We ran PBEsol on ordered ScSbSe₀.₇₅S₀.₂₅ [I4mm] and found that its calculated band-gap energy is 0.0 eV. We ran PBEsol on the (110) face of Mo₂NbTi [Fm3̄m] (film 4.5 angstroms in thickness) and found that its calculated band-gap energy is 0.0 eV. When the (001) surface of RbReO4 [I41/a] (13.0 Å film) is calculated with HSE06, the calculated band-gap energy is 6.0 eV. We ran HSE06 on the (100) face of AuV [P2₁/m] (film 5.5 angstroms in thickness) and found that its calculated band-gap energy is 0.0 eV. We ran r2SCAN on the (100) face of YLaBC₂ [I4mm] (film 11.2 angstroms in thickness) and found that its calculated band-gap energy is 0.0 eV. When the (112̄0) face of AgYOSe [R3̄m] (film 9.9 angstroms in thickness) is calculated with HSE06, the calculated band-gap energy is 1.9 eV. We ran HSE12 on the (110) face of CaSr₂ [I4/mmm] (film 5.8 angstroms in thickness) and found that its calculated band-gap energy is 0.0 eV. When the (010) face of CrMo [Cmmm] (film 12.8 angstroms in thickness) is calculated with LDA, the calculated band-gap energy is 0.0 eV. We ran LDA on the (110) face of CuAuPt₄ [P4/mmm] (film 7.8 angstroms in thickness) and found that its calculated band-gap energy is 0.0 eV. When the (112̄0) face of PdBaP [P6₃/mmc] (film 10.4 angstroms in thickness) is calculated with HSE06, the calculated band-gap energy is 0.0 eV. When Sn2SiGeO8 [I-4m2] is calculated with LDA, the calculated band-gap energy is 1.9 eV. When a (110) film of Zr2MnRh (about 11 Å thick, with Fe for the outermost Mn) is calculated with PBEsol, the calculated band-gap energy is 0.0 eV. We ran HSE06 on Ir2Co2NiAl5 [P2/m] and found that its calculated band-gap energy is 0.0 eV. When AgTaS₂ [P6₃/mmc] is calculated with r2SCAN, the calculated band-gap energy is 0.0 eV. When the (001) face of AgMgSr [Pnma] (film 8.8 angstroms in thickness) is calculated with PBEsol, the calculated band-gap energy is 0.0 eV. We ran r2SCAN+D4 on BiMg₂N [R3̄m] and found that its calculated band-gap energy is 0.0 eV. When the (10-10) surface of Ta2Ni3Zn [P63/mmc] (12.6 Å film) is calculated with r2SCAN, the calculated band-gap energy is 0.0 eV. We ran r2SCAN on the (100) face of PdTe₅ [P2/m] (film 5.1 angstroms in thickness) (remark: doubtful: the gap is so narrow that the bands may be crossed or inverted) and found that its calculated band-gap energy is 0.1 eV. When ordered Ga₀.₈Al₀.₂As₀.₆Sb₀.₄ [Cm] is calculated with HSE06, the calculated band-gap energy is 0.4 eV. When AlIn₂As₂Sb [C2/m] is calculated with HSE06, the calculated band-gap energy is 0.0 eV. When a sheet of GeSbTe3 [P21/m] (2 layers) is calculated with r2SCAN, the calculated band-gap energy is 0.0 eV. When Zr2IClBr4 [Amm2] is calculated with rev-vdW-DF2, the calculated band-gap energy is 0.0 eV. We ran PBEsol on the (001) face of RbI₃ [Pnma] (film 14.7 angstroms in thickness) and found that its calculated band-gap energy is 1.9 eV. We ran HSE06 on CsUAuSe3 [Cmcm] (remark: doubtful) and found that its calculated band-gap energy is 1.8 eV.